DFT results

formula & space group & system & method & remark & result & experimental value \\
\hline
IrInO4 & P2/c, #13 & neutral indium-on-iridium antisite, 24-atom cell, from the pure elements & MACE-MPA-0 (machine-learned potential) & - & defect formation energy -1.49 eV & - \\
Au3Bi5Sb & P31m, #157 & - & r2SCAN & - & density of states within about 0.2 eV of the Fermi level 0.456 states/eV per atom & - \\
La2Ni4GeSi3 & P-4m2 & neutral Si vacancy (5-fold site), 30-atom cell & r2SCAN & - & mean outward shift of the defect site's first shell of neighbours 0.317 Å; largest shift of a host atom 0.340 Å & - \\
WPt3Ni & - & (010) film, about 14 Å thick (on the ordered crystal's own axes), with Au for the outermost Pt & LDA & - & work function 5.24 eV & - \\
Pt4In & C2/c, #15 & indium-site zinc, 1 in 6 & r2SCAN+SOC & - & density of states within about 0.4 eV of the Fermi level 0.616 states/eV per atom & - \\
SnZrBr6 & R-3, #148 & (11-20) slab, 13.6 Å film & r2SCAN+D3(BJ)-ATM & doubtful: the cells may differ in a second way, such as a distortion that only some of them made, so their differences needn't come from the stated change & ionization energy 7.08 eV & - \\
Li2FeAlO4 & Pmn21, #31 & neutral iron-on-aluminum antisite, 32-atom cell & r2SCAN & - & net spin moment of the cell 25 μB; largest spin moment on one atom 4.058 μB & - \\
As2O3 & C2, #5 & - & r2SCAN+D3(BJ) & - & energy of formation -1.23 eV/atom & As2O3 (porcelain-like): formation enthalpy -156.4 kcal/mol (from crystalline arsenic) \\
MgY2Se3 & I4/mmm, #139 & (110) slab, 11.2 Å film & PBEsol & - & work function 2.85 eV & - \\
Y3AsS2 & P-3m1, #164 & (10-10) slab, 6.8 Å film & SOGGA & - & work function 3.39 eV & - \\
Ca3Pd4Bi2 & C2/m & (001) surface, 8.9 Å film & HSEsol+SOC & - & work function 2.59 eV & - \\
CoSe & P-3m1 & neutral H interstitial, 36-atom cell, Co-rich & rVV10 & - & defect formation energy 0.53 eV & - \\
RhSn2 & I4/mcm, #140 & (101) slab, 6.4 Å film & BEEF-vdW & - & work function 4.45 eV & - \\
Y4Pd3Ge & Pmm2, #25 & neutral vacancy on the yttrium sublattice (next to 4 Ge and 3 Pd), 32-atom cell, from the pure elements & r2SCAN+SOC & doubtful: it includes the strain energy of another functional's geometry & defect formation energy 3.42 eV & - \\
Zr4GaSnC2 & P-6m2 & neutral Zr-on-Ga antisite, 32-atom cell & r2SCAN & doubtful: the result may have an error that comes from the set-up or the analysis & mean outward shift of the defect site's first shell of neighbours 0.027 Å & - \\
W6Ni7 & R-3m, #166 & (10-11) slab, 8.0 Å film & vdW-DF3-opt1 & - & density of states within about 0.2 eV of the Fermi level 1.111 states/eV per atom & - \\